Zr3Si3N8 (Imm2) by HSE06@PBE -> theoretical smallest direct gap 2.487 eV
14H-SiC (P3m1) by GLLB-SC -> theoretical smallest direct gap 4.197 eV [observed: SiC (cubic, F-43m): smallest direct gap 6.0 eV (300 K)]
Al2SeS (P-3m1), at the lattice parameters of Ga2SeS by r2SCAN+D3(BJ) -> theoretical smallest direct gap 2.663 eV
Zr2HfO6 (I4/mmm), at a pressure of 6 GPa by HSE06@PBE -> theoretical smallest direct gap 5.569 eV
InKP2S7 (C2), +3% isotropic strain within the (010) plane by MS2 -> theoretical smallest direct gap 2.562 eV
SnZnO2 (P4mm), at the lattice parameters of CdSnO2 by HSE06@PBE -> theoretical smallest direct gap 2.547 eV
Sr4Te3Se (Pm-3m) by DFT-PBE -> theoretical smallest direct gap 2.054 eV
GeTiO2Te (I4mm) by DFT-PBE (remark: doubtful: the gap is so narrow that the bands may be crossed or inverted) -> theoretical smallest direct gap 0.712 eV